Calculated properties

3-hexyne adsorbed on bare Co(0001), coverage 0.68 per nm², intact; r2SCAN+rVV10; shortest adsorbate–surface C–Co distance: 2.03 Å; maximum change in C–C bond length upon adsorption: 0.182 Å
CH3NCH on Si-terminated CoSi2(111); rev-vdW-DF2; shortest C-Co distance (adsorbate C, surface Co): 1.91 Å; shortest N-Si distance (adsorbate N, surface Si): 1.83 Å; maximum C-H bond length within the adsorbate: 1.11 Å; maximum C-N bond length within the adsorbate: 1.46 Å
Co/Si-terminated CoSi(100) with adsorbed SiCH2CHCH2; rev-vdW-DF2; shortest C-Co distance (adsorbate C, surface Co): 2.07 Å; shortest Si-Co distance (adsorbate Si, surface Co): 2.30 Å; shortest adsorbate-surface Si-Si bond length: 2.49 Å; maximum C-H bond length within the adsorbate: 1.10 Å; longest intra-adsorbate C-C bond length: 1.50 Å; C–Si bond length in the adsorbate: 1.95 Å
Al/Co-terminated CoAl(110) with adsorbed CNH; rev-vdW-DF2; shortest C-Co distance (adsorbate C, surface Co): 1.75 Å; shortest C-Al distance (adsorbate C, surface Al): 2.50 Å; shortest N-Co distance (adsorbate N, surface Co): 2.11 Å; C–N bond length in the adsorbate: 1.26 Å; N–H bond length in the adsorbate: 1.02 Å